Computed values

[DFT (r2SCAN)] InIr₄Ti₃ (#123): number of 5p electrons per indium atom in filled states = 2.5, In 5p-band center vs. EF (occupied states) = -4.27 eV
[DFT (r2SCAN)] Ni6ZnSb (P-6m2): number of 5p electrons per antimony atom in filled states = 3.6, Sb 5p-band center vs. EF (occupied states) = -5.49 eV
[r²SCAN+rVV10] AuCl₅ (#63): number of 5d electrons per gold atom in filled states = 9.0, occupied Au 5d band center relative to the valence band maximum = -4.19 eV, number of 3p electrons per chlorine atom in filled states = 5.2, occupied Cl 3p band center relative to the valence band maximum = -2.47 eV
[DFT (r2SCAN)] BaGa₂RuZn (#123): number of 4s electrons per gallium atom in filled states = 1.4, Ga 4s-band center vs. EF (occupied states) = -6.25 eV, number of 4p electrons per gallium atom in filled states = 2.3, Ga 4p-band center vs. EF (occupied states) = -2.54 eV